DD-r²SCAN predicts that an yttrium–lanthanum defect pair (Y_Al–La_Al) in corundum (aluminium oxide) (most stable configuration of each charge state) (remark: not checked against measurements) has a transition level above valence band (+2/+1) of 1.43 eV, a pressure coefficient of the transition level's height above the valence band (+2/+1) of -10 meV/GPa and a pressure coefficient of the transition level's depth below the conduction band (+2/+1) of 61 meV/GPa.
r²SCAN with HSE06 band edges gives aluminum in an interstitial position (Alᵢ) in Zn₃MgSe₄ in P-43m (alloy with ordered site occupancies) (remark: a lower state may be missing) a highest stable charge of 3 e and a lowest stable charge of 0.00 e.
rev-vdW-DF2 gives the reaction 5 Ti(CH3)2Cp2(g) + 9 SiH2Cl2(g) → Ti5Si3(s) + 10 CpH(g) + 6 SiHCl3(g) + 10/3 CH3CH2CH3(g) + 8/3 H2(g) (remark: this method missed its lab check, putting depositions too far uphill) an electronic reaction energy of 0.16 eV, a reaction free energy with each gas at 1 bar (200 °C) of -4.91 eV, a reaction free energy with each gas at 1 bar (300 °C) of -5.99 eV and a reaction free energy with each gas at 1 bar (400 °C) of -7.04 eV.
r²SCAN-D4/SMD//B3LYP-D4 gives the reaction SiF₃-OAl(OH)₂(H₂O) + HF (aqueous Si–O cleavage, Al silicate cluster model) (3 additional explicit H₂O, etchant at 1 mol L⁻¹, associative reaction path) (remark: this method missed its lab check; includes the metal's uptake of water; the metal may hold too few waters; forms with a further bridge, which can be much lower, were left out) a Gibbs energy of the third intermediate relative to the separated reactants (adduct, 25 °C) of -28.1 kJ/mol, a Gibbs energy of the fourth intermediate relative to the separated reactants (adduct, 25 °C) of -32.0 kJ/mol, a Gibbs energy of the fifth transition state relative to the separated reactants (Si-O breaks, 25 °C) of 6.5 kJ/mol and a Gibbs energy of the product complex relative to the separated reactants (25 °C) of -16.5 kJ/mol.